| Formula | Space group | System | Theory | Calculated energy band gap [eV] |
|---|---|---|---|---|
| Fe5CoPtNi5 | Cm | - | BEEF-vdW | 0.00 |
| Mg2PbS3 | P-3m1 | (11-20)-oriented surface, 5.7 Å film | PBEsol | 0.20 |
| InCu3O2 | Cmce | (110)-oriented surface, 6.9 Å film | HSEsol | 1.04 |
| La5PtZn4 | P4/mmm | (110)-oriented surface, 10.5 Å film | HSE06 | 0.00 |
| TeAsCl | P3m1 | sheet, 1 layer | rVV10 | 1.67 |
| Ti5PdSb2 | I4/mcm | (100)-oriented surface, 10.4 Å film | HSE06 | 0.00 |
| SrMg2Rh | Cmcm | (001)-oriented surface, 4.0 Å film | PBEsol | 0.00 |
| BaSnCuSe3 | - | (001) film, about 9 Å thick (on the ordered crystal's own axes), with Te for the outermost Se | N12-SX | 0.00 |